Calculated properties

We ran PET-OMat-S (machine-learned potential) on rhombohedral Ba<sub>4</sub>Pd<sub>4</sub>LiAg<sub>3</sub>Zn<sub>4</sub> [R3m, No. 160] and found that its C<sub>44</sub> is 11.80 GPa, its highest zone-center phonon frequency of the computed cell is 331.5 1/cm, its ΔH<sub>mix</sub> relative to BaPdAgZn (R3m) and BaPdLiZn (R3m) is -1.726 meV/atom, its Poisson's ratio (Voigt–Reuss–Hill average) is 0.323, its longitudinal sound speed in the polycrystalline material is 3.127 km/s and its aggregate shear-wave velocity V<sub>S</sub> is 1.601 km/s.
We ran PET-OMat-S (machine-learned potential) on Ti6CoCu [I4/mmm] and found that its C<sub>44</sub> is 73.51 GPa, its Poisson's ratio (Voigt–Reuss–Hill average) is 0.325, its longitudinal sound speed in the polycrystalline material is 5.732 km/s, its aggregate shear-wave velocity V<sub>S</sub> is 2.916 km/s and its Debye temperature (elastic) is 390.9 K.
When HfNbCS [P-6m2] is calculated with PET-OMat-S (machine-learned potential), the C<sub>44</sub> is 134.4 GPa, the Poisson's ratio (Voigt–Reuss–Hill average) is 0.238, the longitudinal sound speed in the polycrystalline material is 6.107 km/s, the aggregate shear-wave velocity V<sub>S</sub> is 3.583 km/s and the Debye temperature (elastic) is 485.8 K.
When tetragonal Hf<sub>5</sub>RhSb<sub>2</sub> [I4/mcm, No. 140] is calculated with PET-MAD-S 1.6 (machine-learned potential), the C<sub>44</sub> is 30.46 GPa, the Poisson's ratio (Voigt–Reuss–Hill average) is 0.318, the longitudinal sound speed in the polycrystalline material is 3.884 km/s, the aggregate shear-wave velocity V<sub>S</sub> is 2.005 km/s and the Debye temperature (elastic) is 243.7 K.
When SrCuAs [P-6m2] is calculated with PET-MAD-S 1.6 (machine-learned potential), the C<sub>44</sub> is 30.78 GPa, the Poisson's ratio (Voigt–Reuss–Hill average) is 0.225, the longitudinal sound speed in the polycrystalline material is 4.458 km/s, the aggregate shear-wave velocity V<sub>S</sub> is 2.655 km/s and the Debye temperature (elastic) is 309.9 K.
We ran PET-OMAD-S+D3(BJ) (machine-learned potential) on rhombohedral Cu<sub>3</sub>VSTe<sub>3</sub> [R3m, No. 160] and found that its C<sub>44</sub> is 17.32 GPa, its highest zone-center phonon frequency of the computed cell is 406.4 1/cm, its Poisson's ratio (Voigt–Reuss–Hill average) is 0.302, its longitudinal sound speed in the polycrystalline material is 3.301 km/s, its aggregate shear-wave velocity V<sub>S</sub> is 1.758 km/s and its Debye temperature (elastic) is 210.1 K.
We ran PET-OMat-S (machine-learned potential) on MoCoNi2 [I4/mmm] and found that its C<sub>44</sub> is 144.9 GPa, its Poisson's ratio (Voigt–Reuss–Hill average) is 0.298, its longitudinal sound speed in the polycrystalline material is 6.177 km/s, its aggregate shear-wave velocity V<sub>S</sub> is 3.316 km/s and its Debye temperature (elastic) is 485.5 K.
We ran SevenNet-0 (machine-learned potential) on tetragonal Li<sub>2</sub>Cd<sub>2</sub>Ti [P4/m, No. 83] and found that its C<sub>44</sub> is 23.60 GPa, its highest zone-center phonon frequency of the computed cell is 352.6 1/cm, its Poisson's ratio (Voigt–Reuss–Hill average) is 0.338, its longitudinal sound speed in the polycrystalline material is 3.182 km/s, its aggregate shear-wave velocity V<sub>S</sub> is 1.573 km/s and its Debye temperature (elastic) is 201.0 K.
We ran MACE-MPA-0 (machine-learned potential) on hexagonal Sc<sub>6</sub>CuSe<sub>2</sub> [P-62m, No. 189] and found that its C<sub>44</sub> is 53.85 GPa, its highest zone-center phonon frequency of the computed cell is 209.8 1/cm, its Poisson's ratio (Voigt–Reuss–Hill average) is 0.282, its longitudinal sound speed in the polycrystalline material is 5.225 km/s, its aggregate shear-wave velocity V<sub>S</sub> is 2.878 km/s and its Debye temperature (elastic) is 353.0 K.
We ran MACE-MPA-0 (machine-learned potential) on rhombohedral GeCr<sub>2</sub>VS<sub>6</sub> [R3, No. 146] and found that its C<sub>44</sub> is 46.34 GPa, its highest zone-center phonon frequency of the computed cell is 289.8 1/cm, its Poisson's ratio (Voigt–Reuss–Hill average) is 0.265, its longitudinal sound speed in the polycrystalline material is 5.627 km/s, its aggregate shear-wave velocity V<sub>S</sub> is 3.183 km/s and its Debye temperature (elastic) is 403.6 K.
When rhombohedral BaSc<sub>2</sub>Ni<sub>9</sub> [R-3m, No. 166] is calculated with r2SCAN (remark: doubtful), the C<sub>44</sub> is 51.85 GPa and the Poisson's ratio (Voigt–Reuss–Hill average) is 0.331.
We ran EAM (force field) on trigonal Fe<sub>2</sub>Co<sub>5</sub>Ni<sub>3</sub> [P3m1, No. 156] and found that its C<sub>44</sub> is 51.75 GPa and its Poisson's ratio (Voigt–Reuss–Hill average) is 0.340.
We ran PET-OMat-S (machine-learned potential) on tetragonal HgZnSn<sub>2</sub>Sb<sub>4</sub> [I-4, No. 82] and found that its C<sub>44</sub> is 22.79 GPa and its Poisson's ratio (Voigt–Reuss–Hill average) is 0.311.
When tetragonal Fe<sub>8</sub>Ni [I4/mmm, No. 139] is calculated with PET-OMat-S (machine-learned potential), the C<sub>44</sub> is 99.31 GPa, the Poisson's ratio (Voigt–Reuss–Hill average) is 0.282, the longitudinal sound speed in the polycrystalline material is 5.379 km/s, the aggregate shear-wave velocity V<sub>S</sub> is 2.965 km/s and the Debye temperature (elastic) is 435.2 K.
We ran EAM (force field) on rhombohedral Co<sub>3</sub>Cu<sub>4</sub> [R-3m, No. 166] and found that its C<sub>44</sub> is 49.31 GPa and its Poisson's ratio (Voigt–Reuss–Hill average) is 0.311.
When tetragonal Rb<sub>2</sub>OsO<sub>4</sub> [I-42m, No. 121] is calculated with HSE06, the C<sub>44</sub> is 2.10 GPa, the Poisson's ratio (Voigt–Reuss–Hill average) is 0.397, the longitudinal sound speed in the polycrystalline material is 2.252 km/s, the aggregate shear-wave velocity V<sub>S</sub> is 0.929 km/s and the Debye temperature (elastic) is 105.9 K.
We ran PET-MAD-S 1.6 (machine-learned potential) on SrIrRh2Ga4 [R-3m] and found that its C<sub>44</sub> is 47.77 GPa, its Poisson's ratio (Voigt–Reuss–Hill average) is 0.294, its longitudinal sound speed in the polycrystalline material is 4.291 km/s, its aggregate shear-wave velocity V<sub>S</sub> is 2.318 km/s and its Debye temperature (elastic) is 295.3 K.
We ran PET-OMat-S (machine-learned potential) on tetragonal Mg<sub>7</sub>InSn<sub>2</sub> [I4/mmm, No. 139] and found that its C<sub>44</sub> is 19.27 GPa, its Poisson's ratio (Voigt–Reuss–Hill average) is 0.321, its longitudinal sound speed in the polycrystalline material is 4.192 km/s, its aggregate shear-wave velocity V<sub>S</sub> is 2.152 km/s and its Debye temperature (elastic) is 245.6 K.
When LaAuGa2Al4 [P4/mmm] is calculated with MACE-MPA-0 (machine-learned potential), the C<sub>44</sub> is 57.58 GPa and the Poisson's ratio (Voigt–Reuss–Hill average) is 0.282.
We ran MACE-MPA-0 (machine-learned potential) on tetragonal Sn<sub>4</sub>Se<sub>5</sub> [I4/m, No. 87] and found that its C<sub>44</sub> is 10.92 GPa, its highest zone-center phonon frequency of the computed cell is 128.1 1/cm, its Poisson's ratio (Voigt–Reuss–Hill average) is 0.299, its longitudinal sound speed in the polycrystalline material is 3.196 km/s, its aggregate shear-wave velocity V<sub>S</sub> is 1.711 km/s and its Debye temperature (elastic) is 187.7 K.
When rhombohedral Sr<sub>2</sub>CuSi [R3m, No. 160] is calculated with PET-OMAD-S (machine-learned potential), the C<sub>44</sub> is 37.42 GPa and the Poisson's ratio (Voigt–Reuss–Hill average) is 0.118.
We ran MACE-MPA-0 (machine-learned potential) on Cd2OS [I-42d] and found that its C<sub>44</sub> is 30.60 GPa, its Poisson's ratio (Voigt–Reuss–Hill average) is 0.385, its longitudinal sound speed in the polycrystalline material is 4.189 km/s, its aggregate shear-wave velocity V<sub>S</sub> is 1.811 km/s and its Debye temperature (elastic) is 220.8 K.
When Ca4In3 [R-3] is calculated with PET-OMat-S (machine-learned potential), the C<sub>44</sub> is 14.24 GPa, the Poisson's ratio (Voigt–Reuss–Hill average) is 0.302, the longitudinal sound speed in the polycrystalline material is 3.559 km/s, the aggregate shear-wave velocity V<sub>S</sub> is 1.895 km/s and the Debye temperature (elastic) is 202.7 K.
When Cd4AlGa3As4S4 [R3m] is calculated with SevenNet-0 (machine-learned potential), the C<sub>44</sub> is 11.41 GPa, the highest zone-center phonon frequency of the computed cell is 355.3 1/cm, the ΔH<sub>mix</sub> relative to CdGaAsS (R3m) and CdAlAsS (R3m) is -1.988 meV/atom, the Poisson's ratio (Voigt–Reuss–Hill average) is 0.355, the longitudinal sound speed in the polycrystalline material is 3.969 km/s and the aggregate shear-wave velocity V<sub>S</sub> is 1.881 km/s.
We ran PET-MAD-S 1.6 (machine-learned potential) on tetragonal ScZrRuIn [P4mm, No. 99] and found that its C<sub>44</sub> is 41.53 GPa, its Poisson's ratio (Voigt–Reuss–Hill average) is 0.297, its longitudinal sound speed in the polycrystalline material is 4.215 km/s, its aggregate shear-wave velocity V<sub>S</sub> is 2.267 km/s and its Debye temperature (elastic) is 278.0 K.
We ran PET-OMAD-S (machine-learned potential) on rhombohedral HfNbV<sub>2</sub>C<sub>4</sub> [R3m, No. 160] and found that its C<sub>44</sub> is 189.4 GPa and its Poisson's ratio (Voigt–Reuss–Hill average) is 0.242.
When tetragonal BaRh<sub>2</sub>GeP [I4mm, No. 107] is calculated with PET-OMat-S (machine-learned potential), the C<sub>44</sub> is 28.48 GPa, the Poisson's ratio (Voigt–Reuss–Hill average) is 0.282, the longitudinal sound speed in the polycrystalline material is 4.261 km/s, the aggregate shear-wave velocity V<sub>S</sub> is 2.346 km/s and the Debye temperature (elastic) is 280.9 K.
When Hf2Ta5NbC8 [R3m] is calculated with PET-MAD-S 1.6 (machine-learned potential), the C<sub>44</sub> is 203.5 GPa and the Poisson's ratio (Voigt–Reuss–Hill average) is 0.248.
When Nb3WCN3 [P3m1] is calculated with MACE-MPA-0 (machine-learned potential), the C<sub>44</sub> is 96.93 GPa, the Poisson's ratio (Voigt–Reuss–Hill average) is 0.330, the longitudinal sound speed in the polycrystalline material is 7.374 km/s, the aggregate shear-wave velocity V<sub>S</sub> is 3.719 km/s and the Debye temperature (elastic) is 561.6 K.
When FeCo3 [I4/mmm] is calculated with MEAM (force field), the C<sub>44</sub> is 120.1 GPa, the Poisson's ratio (Voigt–Reuss–Hill average) is 0.331, the longitudinal sound speed in the polycrystalline material is 6.127 km/s, the aggregate shear-wave velocity V<sub>S</sub> is 3.081 km/s and the Debye temperature (elastic) is 458.0 K.
We ran PBEsol on cubic MgScRhPt [F-43m, No. 216] and found that its C<sub>44</sub> is 75.57 GPa and its Poisson's ratio (Voigt–Reuss–Hill average) is 0.373.
When hexagonal ScZnIn [P-62m, No. 189] is calculated with SevenNet-l3i5 (machine-learned potential), the C<sub>44</sub> is 27.69 GPa, the Poisson's ratio (Voigt–Reuss–Hill average) is 0.388, the longitudinal sound speed in the polycrystalline material is 3.738 km/s, the aggregate shear-wave velocity V<sub>S</sub> is 1.597 km/s and the Debye temperature (elastic) is 197.7 K.